Simulation summary

| crystal | space group | case | functional | remark | result | expt. |
|---|---|---|---|---|---|---|
| cattierite (cobalt disulphide) | - | (2 0 1) surface | r2SCAN meta-GGA | - | surface energy 0.84 J/m² | - |
| FeV2N3 | P-6m2, no. 187 | - | DFT (PBEsol) | - | density 6.67 g/cm³; energy above competing phases 124 meV/atom; states at Fermi level 0.27 per eV per atom | - |
| hexagonal Sb2Te | P-3m1, no. 164 | - | r2SCAN+rVV10 | - | density 6.46 g/cm³; cohesive energy 2.77 eV/atom; states at Fermi level 0.05 per eV per atom | - |
| zinc orthosilicate-III (2 1 0) | Pnma, no. 62 | - | DFT (PBEsol) | - | surface energy 0.73 J/m² | - |
| titanium nickelide | P31m, no. 157 | - | DFT (PBEsol) | - | bulk modulus 167 GPa | TiNi (phase not stated): bulk modulus 140 GPa |
| Mn2NiAl3 | P-3m1 | - | r2SCAN meta-GGA | - | volume 13.1 Å³ per atom | - |
| CuSiO | C2, no. 5 | - | r2SCAN meta-GGA | - | volume 13.9 Å³ per atom | - |
| V10Si6B | P-31m | - | r2SCAN meta-GGA | - | density 5.42 g/cm³; energy above competing phases -15 meV/atom; cohesive energy 5.43 eV/atom; states at Fermi level 0.58 per eV per atom | - |
| ZrB3 | P-31m, no. 162 | - | r2SCAN meta-GGA | - | calculated band gap 0.00 eV | - |
| RbK2LiGe2Si2 (0 1 3) | Pnma, no. 62 | - | r2SCAN meta-GGA | perhaps lowered by a distortion | surface energy 0.37 J/m² | - |
| Y5C | P63/mmc | - | r2SCAN meta-GGA | the magnetic order is undecided | net moment 0.07 μB per atom | - |
| Ba3ScInN4 | C2/c, no. 15 | - | r2SCAN meta-GGA | - | energy of formation -0.84 eV per atom | - |
| Cu4OI2 | I-42m, no. 121 | - | r2SCAN+rVV10 | - | net moment 0.00 μB per atom | - |
| GaRuNbO6 | P-1, no. 2 | - | r2SCAN+U | - | density 6.14 g/cm³; energy above competing phases 28 meV/atom | - |
| FeHgSn2 | P1, no. 1 | - | r2SCAN meta-GGA | - | volume 27.5 Å³ per atom | - |
| BaPdAs2 | Cmmm, no. 65 | - | r2SCAN meta-GGA | - | net moment 0.00 μB per atom | - |
| Nb3O5 | Cm, no. 8 | no spin | r2SCAN meta-GGA | - | energy of formation -2.60 eV per atom | - |
| CaFe4Al6Si2 | Immm | - | r2SCAN meta-GGA | - | net moment 0.00 μB per atom | - |
| ScMnFe | Cmcm, no. 63 | - | r2SCAN meta-GGA | - | volume 15.5 Å³ per atom | - |
| MgAlNbWN4 | Pbcm, no. 57 | - | HSE06 hybrid DFT | - | calculated band gap 1.10 eV | - |
| Au3GaO4 | Cmmm, no. 65 | - | HSE06 hybrid DFT | - | calculated least direct gap 0.78 eV | - |
| Nb12CrGa5C6 | P-62m, no. 189 | - | r2SCAN meta-GGA | - | density 7.55 g/cm³; energy above competing phases 67 meV/atom; cohesive energy 6.37 eV/atom; states at Fermi level 0.47 per eV per atom | - |
| Cd7Cr22S40 | C2, no. 5 | - | r2SCAN meta-GGA | - | volume 19.1 Å³ per atom | - |
| MgInO2 | P4/nmm, no. 129 | - | r2SCAN meta-GGA | - | net moment 0.00 μB per atom | - |